monoclinic InZnBa (C2/m, No. 12) / r2SCAN / energy of formation: -0.41 eV per atom